A (100)-oriented surface of Re2BeB2 (No. 127) was studied in r2SCAN meta-GGA, where its surface energy equals 2.9 J/m2.

Within r2SCAN meta-GGA, CuTa3O8 (P-1) is found to have a formation energy of -2.7 eV/atom.

Within r²SCAN+rVV10, HgCdTe2 (No. 122) is found to have a bulk modulus of 43 GPa.

Pd3Zn2 (No. 65) was studied in r2SCAN meta-GGA, where its formation energy equals -0.5 eV/atom.

MgCu4Sn (No. 216) was studied in a learned potential, quasi-harmonic to first order, on a structure that the potential relaxed and DFT didn't, where its thermal expansion along c at 300 K by a learned potential equals 17.2 10⁻⁶/K.

Within r²SCAN+rVV10, a (114)-oriented surface of Sr2BiF2 (No. 139) is found to have a work function of 2.9 eV.

CuAlF5 (No. 15) was studied in r²SCAN+U, where its volume equals 11 Å³/atom.

Within r²SCAN, from the Fermi surface, CuGe2 (No. 225) is found to have a mean plasma frequency of 9.19 eV.

A (20-1)-oriented surface of NbP2 (No. 12) was studied in r2SCAN meta-GGA, where its work function equals 5.1 eV.

Within r2SCAN meta-GGA, a (100)-oriented surface of Pt5Zn4Ga (No. 47) is found to have a work function of 4.5 eV.

Within r²SCAN+rVV10, Ba(IO3)2 (P21/c) is found to have a density of 4.84 g/cm³ and a cohesive energy of 3.58 eV/atom. When Ba(IO3)2 (C2/c) is measured, the density is 5.23 g/cm³ (293 K).

Within r²SCAN+rVV10, Zr2Nb4In (No. 65) is found to have a bulk modulus of 130 GPa.

KLa2Ga3Ge5As4O2 (No. 6) was studied in HSE06 hybrid DFT, where its volume equals 23 Å³/atom.

Within r2SCAN meta-GGA, the (010) surface of Bi4Sc2In6Ga4O21 (Cm) is found to have a surface energy of 1.0 J/m2.

Within r²SCAN+rVV10, Cs2MgSnTe4 (No. 121) is found to have a shear modulus of 11 GPa and a Young's modulus of 28 GPa.

Within r2SCAN meta-GGA, Mg2BeN2 (No. 139) is found to have a computed band gap of 2.0 eV.

Within r²SCAN+rVV10, 2H-WS2 is found to have a bulk modulus of 60 GPa. Experimentally, WS2 (P63/mmc) has a bulk modulus of 61 GPa.

Tb2Ir2Ge (C2/c) was studied in phonons alone in r²SCAN, at 300 K, where its mean free path of electrons at 300 K in r2SCAN equals 2.1 nm.

A (13-3)-oriented surface of Li5Ni4AlTi2O12 (No. 5) was studied in r2SCAN meta-GGA, where its surface energy equals 1.0 J/m2.

Within r2SCAN meta-GGA, SnGeTe2 (R3m) is found to have a formation energy of -0.1 eV/atom.

Within r2SCAN meta-GGA, Th2NiC2 (No. 139) is found to have a volume of 17 Å³/atom.

Li2Ca5Si4S8 (No. 164) was studied in r²SCAN+rVV10 with independent particles and HSE06's gap, where its spread of the onset of absorption between polarisations equals 1.95 eV, its electronic permittivity by independent particles equals 5.73, its limiting solar efficiency of a film 500 nm thick equals 27.2 % and its absorption coefficient at 589 nm equals 2.46 per μm.

Within r2SCAN meta-GGA, AuHgCd2 (No. 139) is found to have a root-mean-square Fermi velocity of 14.55 10⁵ m/s, a plasma frequency along a of 8.59 eV, a plasma frequency along b of 8.59 eV and a plasma frequency along c of 8.68 eV.

Within G0W0@r²SCAN (with r²SCAN's spin-orbit coupling added), Na2Ga2SiP4 (No. 113) is found to have a computed least direct gap by G0W0 with spin-orbit coupling of 1.29 eV and a computed excess of the least direct gap over the band gap by G0W0 with spin-orbit coupling of 0.06 eV.